First-principles data

compound & system & theory & remark & harmonic wavenumber [cm-1] \\
\hline
α-cristobalite SiO2(101) with 4.9 single silanols per nm² & band of the torsion of OH bonded to Si (mixed with the torsion of OH bonded to Ge; one mode per cell) at the reacting site before the step Ge-O-H* + Hf(NMe2)4 → Ge-O-Hf(NMe2)3* + HNMe2 (earlier: GeCl4 binds at O-H and loses Cl as HCl, then H2O replaces the grafted group's Cl with OH, releasing HCl (three times)), 1.6 nm² cell & rev-vdW-DF2 & such values missed their lab check in r2SCAN+rVV10; less sure, as it couples to atoms that were held & 512 \\